Calculated properties

When scandium tantalate in Pc, monoclinic is calculated with SCAN (remark: doubtful: it includes the strain energy of another functional's geometry), the energy of formation is -3.48 eV per atom. When CuMgS₂ in P4̄m2, tetragonal is calculated with DFT-PBE, the energy of formation is -0.71 eV per atom.